HSE06 gives a Co-for-Ru substitution (next to 4 Mo, 4 Ni and 4 Ru) in MoRu₄Ni₃ (Pmm2) (sublattice concentration 1/16) (remark: doubtful: it includes the strain energy of another functional's geometry) a substitution energy E_sub of 1.05 eV.